Computed values

hybrid DFT (HSE06) run on Al2SiO5 on GaN(0001), N atom (bonded to 3 Ga at 1.90 to 1.93 Å; 3.3 Å from the defect's centre; 1.4 Å into the GaN from the interface at the N face (000-1) of GaN) at an N dangling bond (backed by three Ga) with S in place of the N (charge +1; spin moment 1 μB; 0.6 Å into the GaN from the interface at the N face (000-1) of GaN) in a stack (remark: one small model of the interface; its carriers may lie in a trap of the stack's own) finished: q_N (IAO, ground state) = -0.58 e
r2SCAN-D4/SMD//B3LYP-D4 run on silicon nitride Si-N scission by OH⁻ with N(CH3)4⁺ (aqueous, cluster model Si(OH)2F-NHSiH3), extra explicit H2O: 3, etchant: 1 mol/L, preassociated, mechanism: associative (remark: this method missed its lab check) finished: Gibbs free energy of the fourth transition state (Si-N bond cleavage) relative to the separated reactants at 25 °C = -6.7 kJ/mol, relative free energy of the product complex (PC) at 25 °C, with the sum of the isolated reactants set to zero = -57.4 kJ/mol
LAK on r2SCAN geometries run on amorphous In-Ga oxide (In:Ga = 2:1), O atom (bonded to 2 In and 1 Ga; 3.39 Å from the defect) at an O vacancy (charge +2; the missing O was bonded to 2 In and 1 Ga; nearest metals Ga at 1.9 Å, In at 2.5 Å, In at 2.8 Å, In at 3.2 Å and In at 3.6 Å) (remark: such values missed their lab check; a learned potential made the glass; includes a lasting rearrangement of the glass) finished: oxygen-17 quadrupolar coupling C_Q = 4.94 MHz
DFT (r2SCAN) run on TiSi2 [Cmcm], iridium replacing titanium (IrTi), chemical potentials bounded by the elemental phases or spontaneous vacancy formation, competing compounds not considered (remark: not checked against measurements) finished: defect formation energy of dissolved Ir, Ti-rich chemical potentials, bulk Ir reference = 2.20 eV, defect formation energy of dissolved Ir, Si-rich chemical potentials, bulk Ir reference = 0.79 eV
DFT (r2SCAN) run on amorphous phase of In-Ga-Zn-O with 2:3:1 cation stoichiometry, O atom (bonded to 1 In, 2 Ga and 1 Zn; 3.50 Å from the defect) at interstitial H (charge +1; as a hydroxyl; nearest metals Ga at 2.5 Å, In at 2.7 Å, In at 2.9 Å, Zn at 3.1 Å and Ga at 3.1 Å) (remark: not checked against measurements; a learned potential made the glass; without the cell's charged background, about 0.2 eV higher per unit of positive charge; with the core hole its sign may differ) finished: initial-state O 1s core-level binding energy shift relative to the O average in the defect-free film = -0.35 eV, initial-state oxygen 1s core-electron binding energy minus that of the same atom without the defect = 0.28 eV
hybrid DFT (HSE06) run on C_O + H near the interface of amorphous SiO2 on amorphous InGaZnO4, at a depth of 1.7 Å in amorphous InGaZnO4 from interface 1 (remark: one site in one model; the passivant doesn't stay bonded at the defect; this method missed its lab check) finished: a_iso (17O, atom with the most spin, q = +4) = -26.4 MHz
r2SCAN+rVV10 run on Si0.5Ge0.5(100)-(2×1):H (one H per dimer atom), etch step (*Ge)(*Si)(*SiH)GeH + H(g) → (*Ge)(*Si)GeH2 + *SiH• (H• breaking the Ge-Si dimer bond, from the Ge side), at a site with one Ge that starts bonded to H at 1.54, Si at 2.40, Si at 2.46 and Ge at 2.44 Å, whose 2.46 Å bond breaks, 1.22 nm² cell (remark: this method missed its lab check on barriers; for an etchant aimed at that atom, though a free one may go elsewhere; no saddle was found; one random arrangement of the alloy; semilocal DFT tends to lower or remove radicals' barriers) finished: activation energy E_a referenced to the path's starting point = 0.00 eV
r2SCAN+rVV10//rev-vdW-DF2 run on the reaction CH3CCH* → CH2CCH* + H* on Rh(100) (remark: the same calculation in rev-vdW-DF2 missed its lab check) finished: activation energy (E_a) relative to the adsorbed reactant state = 0.50 eV, apparent activation energy relative to the gas-phase reactant = -3.12 eV
hybrid DFT (HSE06) run on polar orthorhombic HfO2 [Pca21], carbon-fluorine pair (CO–FO), charge 0, spin 1/2, on the O site with 3 Hf at a mean 2.10 Å and the O site with 4 Hf at a mean 2.18 Å, about C1 symmetry, nucleus: Hf with 6 O at 2.07 to 2.30 Å and 1 C at 2.23 Å, 2.23 Å from the atom with the most spin (remark: this charge is never the stable one; the electron may be partly the host's own; the isotropic part lacks core polarization) finished: hafnium-177 hyperfine interaction tensor eigenvalue closest to zero = 75.7 MHz, ¹⁷⁷Hf A-tensor eigenvalue of intermediate magnitude = 77.1 MHz, largest-magnitude principal value of the ¹⁷⁷Hf hyperfine tensor = 116 MHz
optB88-vdW on rev-vdW-DF2 geometries run on bare (111)-oriented aluminum surface, ordered monolayer of the phosphonic acid C8H19O3P (R-PO(OH)2 → RPO3* + H2, R = octyl), Γ = 3.63 molecules nm⁻², 1/cell (remark: this kind of calculation missed its lab check; such changes were mostly too negative; noisy by about 0.05 eV; a thicker slab binds a little more weakly) finished: work-function modification Δϕ due to the coating = -1.11 eV
hybrid DFT (HSE06) run on hexagonal GaN, manganese-fluorine pair (Mn_Ga–F_i), charge +1, spin 1, about Cs symmetry, nucleus: Ga with 4 N at 1.92 to 1.97 Å, 3.22 Å from the atom with the most spin, mean of 2 alike (remark: may be spin-contaminated; the isotropic part lacks core polarization) finished: A_iso(⁶⁹Ga) = 35.7 MHz, b(⁶⁹Ga) (axial hf term, A∥ = a + 2b) = 0.62 MHz
transition-state theory on rev-vdW-DF2 with r2SCAN+rVV10's prefactor run on V adatom on bare TaC(100) (remark: the same calculation in r2SCAN+rVV10 missed its lab check on barriers) finished: surface-diffusion hop rate per path, lowest-barrier direction, 25 °C = 3.2e+08 s⁻¹, surface-diffusion hop rate per path, lowest-barrier direction, 100 °C = 1.5e+09 s⁻¹, surface-diffusion hop rate per path, lowest-barrier direction, 250 °C = 8.6e+09 s⁻¹, surface-diffusion hop rate per path, lowest-barrier direction, 400 °C = 2.3e+10 s⁻¹
r2SCAN+rVV10//rev-vdW-DF2 run on Ni(CH2CHCH2)2 adsorbed on Al/Ni-terminated NiAl(110) precovered with 5.3 C2H5 per nm², 0.94 nm² cell (remark: the same calculation in rev-vdW-DF2 missed its lab check on clean surfaces; the layer has a lower arrangement that the search missed; it binds differently on the clean surface) finished: change in E_ads with respect to the pristine surface (positive = less strongly bound) = 0.48 eV
r2SCAN-D4/SMD//B3LYP-D4 run on acidic W–O hydrolysis (cluster: WO2(OH)-OWO2OH, model for: WO3, etchant: aq. H3O⁺), 3 additional explicit water molecules, 1 M etchant, hydrolysis (remark: this method missed its lab check; includes the metal's uptake of water; the metal may hold too few waters; forms with a further bridge, which can be much lower, were left out) finished: G_rel of the reactant complex (RC) at 25 °C, with the infinitely separated reactants set to zero = -19.7 kJ/mol, Gibbs free energy of activation for W–O bond cleavage at 25 °C relative to the separated reactants = 25.8 kJ/mol, relative free energy of the product complex (PC) at 25 °C, with the sum of the isolated reactants set to zero = 14.1 kJ/mol
DFT (PBEsol) run on α-PbO2-type TiO2 co-doped with 1 Ga on Ti sites and 1 Cl on O sites in 16 formula units, most stable of the configurations tested, unstressed (remark: the same calculation in r2SCAN+rVV10 missed its lab check; the rutile cell can't hold a distortion that may lower it; these methods wrongly put other TiO2 phases below rutile; the α-PbO2-type cell's phonons weren't tested) finished: relative phase energy E − E(rutile) = -1.0 meV per formula unit
r2SCAN with a full core hole run on amorphous oxide of Ga and Zn in the atomic ratio 2:1, O atom (of a hydroxyl; neighbours Ga at 1.90 Å (which has 4 O), Ga at 1.93 Å (4 O); H at 1.000 Å; 1.0 Å from the defect) at interstitial H (charge +1; as a hydroxyl; nearest metals Ga at 2.4 Å, Zn at 2.5 Å, Ga at 2.5 Å, Ga at 2.6 Å and Zn at 3.3 Å) (remark: such values missed their lab check; a learned potential made the glass) finished: defect-induced shift of the same atom's O K-edge onset = 2.30 eV, defect-induced shift of the same atom's O K-edge absorption centroid = 1.33 eV
DFT (r2SCAN) run on ZrSiO4 [I41/amd], carbon diffusing interstitially, path: the lowest for long-range travel along one line, charge -2 (remark: a rival form or path lies close; not checked against measurements) finished: activation volume for migration (positive when the barrier increases with pressure) = -8.7 Å3, strain derivative of the migration barrier for biaxial strain in the (001) plane (tensile positive) = 268 meV/%, smallest signed change in migration barrier per unit tensile strain over all orientations, uniaxial stress along [100] = 65 meV/%, max. dE_m/dε over orientations (uniaxial stress ∥ [100], tensile ε > 0) = 191 meV/%
LAK ΔSCF on r2SCAN geometries run on amorphous oxide of Ga and Zn in the atomic ratio 1:1, O atom (neighbours Ga at 1.92 Å (which has 4 O), Zn at 2.00 Å (4 O), Zn at 2.01 Å (4 O), Zn at 2.15 Å (4 O); 3.04 Å from the defect) at an O vacancy (charge 0; the missing O was bonded to 2 Ga and 1 Zn; nearest metals Ga at 1.7 Å, Zn at 1.9 Å, Ga at 2.9 Å, Ga at 3.0 Å and Ga at 3.6 Å) (remark: not checked against measurements; a learned potential made the glass; includes a lasting rearrangement of the glass) finished: O 1s core-level binding energy shift relative to the O average in the defect-free film = 0.33 eV
DFT (r2SCAN) run on amorphous oxide of In and Zn in the atomic ratio 1:3, O atom (bonded to 2 In and 2 Zn; 3.30 Å from the defect) at an O vacancy (charge +2; the missing O was bonded to 1 In and 3 Zn; nearest metals Zn at 2.1 Å, Zn at 2.1 Å, In at 2.5 Å, Zn at 2.8 Å and In at 3.3 Å) (remark: such values missed their lab check; a learned potential made the glass) finished: oxygen-17 quadrupolar coupling C_Q = -2.41 MHz, asymmetry parameter of the nuclear quadrupole interaction = 0.28
r2SCAN+rVV10 run on Ca/Si co-substituted wurtzite GaN with cation-site fractions of 16.7% Ca and 16.7% Si, (0001) film, -2% biaxial strain, Ga32Ca8Si8N48 SQS cell, homogeneous polarization switching via the h-BN-like structure (remark: not checked against measurements) finished: ferroelectric switching barrier = 542.4 meV per formula unit, energy of the polarization-reversed state with respect to the starting state, for a fixed dopant arrangement = -5.4 meV per formula unit, c-axis spontaneous polarization, half the polarization change on switching = 135.9 μC/cm2
HSE06 ΔSCF on r2SCAN geometries run on amorphous oxide of In and Zn in the atomic ratio 1:2, In atom (neighbours O at 2.06, 2.19, 2.22, 2.24 and 2.25 Å; H at 1.84 Å; nearest metal In at 3.02 Å; 1.84 Å from the defect) at an O vacancy holding two H (charge 0; as two H on metals; the missing O was bonded to 2 In and 2 Zn; nearest metals Zn at 1.9 Å, In at 2.4 Å, Zn at 2.6 Å, In at 2.8 Å and Zn at 3.0 Å) (remark: not checked against measurements; a learned potential made the glass) finished: In 3d core-level binding energy shift relative to the In average in the defect-free film = -0.47 eV
CCSD(T)//ωB97X-D3(BJ) run on the gas-phase dissociative ionization e⁻ + MoCl6 → MoCl5⁺ + Cl + 2 e⁻ (remark: not checked against measurements; some of this molecule's thresholds have a large triples correction) finished: thermodynamic energy threshold E_thr at 0 K = 10.44 eV
DFT (r2SCAN) run on c-BN, carbon-vacancy pair (CN–VN), charge 0, Cs symmetry, atom: the defect's C, with 4 B as neighbours finished: Einstein wavenumber ν̃_E in the stiffest direction with the remaining atoms held fixed = 1064 cm^-1, middle principal Einstein frequency of the atom with the rest of the lattice held fixed = 1022 cm^-1, ν̃_E (softest axis, all other atoms fixed) = 912 cm^-1
HSE06 on r2SCAN+rVV10 geometries run on Sr-doped antipolar orthorhombic Pbca Hf0.5Zr0.5O2 with 3.12% Sr on the cation sites and 1.56% charge-compensating O vacancies on the O sites, in-plane cell vectors of the polar phase's (111) plane scaled by +3% biaxial strain, own orientation of lowest energy, one special quasi-random Zr16Hf15SrO63 cell (remark: not checked against measurements) finished: calculated E_g (counting any defect levels) = 5.4 eV